Simulation summary

In6TeSSe4, sheet; SevenNet-0 (machine-learned potential) (remark: doubtful: it includes the strain energy of another functional's geometry); formation energy from the elements -0.45 eV per atom
Ba2PTaO6 (space group P4/mmm); MS2 (remark: doubtful: it includes the strain energy of another functional's geometry); formation energy from the elements -2.56 eV per atom
Rb2LiOs2O6 (space group R-3); DFT-PBEsol (remark: doubtful: it includes the strain energy of another functional's geometry); formation energy from the elements -1.29 eV per atom
EuNi4B (space group P6/mmm); PBE+U; formation energy from the elements -0.25 eV per atom
PbHg3S4 (space group R3m); DFT-PBEsol; formation energy from the elements -0.19 eV per atom
Co2Pd2GeSi3 (space group Pm); DFT-PBE (remark: doubtful: it includes the strain energy of another functional's geometry); formation energy from the elements -0.46 eV per atom
AgCo2Ni (space group I4/mmm); DFT-PBE; formation energy from the elements 0.32 eV per atom
MoWS4 (space group P-6m2); DFT-PBEsol (remark: doubtful: it includes the strain energy of another functional's geometry); formation energy from the elements -0.95 eV per atom
NbMoN2 (space group P63/mmc); DFT-PBEsol (remark: doubtful: it includes the strain energy of another functional's geometry); formation energy from the elements -0.99 eV per atom
Ba3Pb3V4S16 (space group C2/m); DFT-PBE (remark: doubtful: it includes the strain energy of another functional's geometry); formation energy from the elements -0.97 eV per atom
Co3Pd (space group P-6m2); DFT (LDA) (remark: doubtful: it includes the strain energy of another functional's geometry); formation energy from the elements 0.12 eV per atom
CdCoO2 (space group Pmc2_1), spins ferromagnetic; DFT-r2SCAN (remark: doubtful: it includes the strain energy of another functional's geometry); formation energy from the elements -1.13 eV per atom
NbWSe4 (space group P-6m2); DFT-r2SCAN (remark: doubtful: it includes the strain energy of another functional's geometry); formation energy from the elements -0.76 eV per atom
SiO2 (space group I4_1/amd); DFT-PBE (remark: doubtful: it includes the strain energy of another functional's geometry); formation energy from the elements -2.54 eV per atom [experiment: SiO2 (alpha, P3121): formation enthalpy = -910.94 kJ/mol, or -3.1471 eV/atom (298 K)]
In3As2Sb (space group Imm2); MACE-MPA-0 (machine-learned potential); formation energy from the elements -0.19 eV per atom
InSe (space group I4/mcm); DFT-PBE; formation energy from the elements -0.45 eV per atom [experiment: InSe (rhombohedral, R3m): formation enthalpy = -118 kJ/mol (298 K)]
Ge2ZrTiO6 (space group I4mm); DFT-r2SCAN; formation energy from the elements -2.39 eV per atom
ScLuSi2O7 (space group C2); DFT-PBEsol; formation energy from the elements -3.29 eV per atom
NbMo2 (space group P-3m1); PET-OMAD-S (machine-learned potential); formation energy from the elements -0.07 eV per atom
In4AlSb5 (space group R3m); PET-MAD-S 1.6 (machine-learned potential); formation energy from the elements -0.23 eV per atom
Ti2CTe2 (space group I4/mmm); rev-vdW-DF2; formation energy from the elements -0.48 eV per atom
Al3As2P (space group P3m1); DFT-PBE; formation energy from the elements -0.53 eV per atom
NaCdP (space group P6_3mc); DFT-PBEsol; formation energy from the elements -0.24 eV per atom
CdRuPBi (space group R3m); DFT (LDA) (remark: doubtful: it includes the strain energy of another functional's geometry); formation energy from the elements 0.09 eV per atom
Ta2NbWSe8 (space group P2/m); DFT-PBEsol (remark: doubtful: it includes the strain energy of another functional's geometry); formation energy from the elements -0.52 eV per atom
Y2InGaO6 (space group R3); DFT-PBE (remark: doubtful: it includes the strain energy of another functional's geometry); formation energy from the elements -2.58 eV per atom
LaTaO4 (space group P-4m2); DFT-PBEsol; formation energy from the elements -3.02 eV per atom
MnFe3Pt2Pd2 (space group Pmmm); AM05 (remark: doubtful: it includes the strain energy of another functional's geometry); formation energy from the elements -0.04 eV per atom
Ga2PAs (space group Pm), Pm order with 44% unlike pairs; SevenNet-l3i5 (machine-learned potential); formation energy from the elements -0.38 eV per atom
CsCu3O2 (space group P-3m1); SevenNet-l3i5 (machine-learned potential); formation energy from the elements -0.74 eV per atom
K4GeCS6 (space group P-62m); RPBE; formation energy from the elements -0.79 eV per atom
Ru2NiCu3 (space group P-3m1); MACE-MPA-0 (machine-learned potential); formation energy from the elements 0.16 eV per atom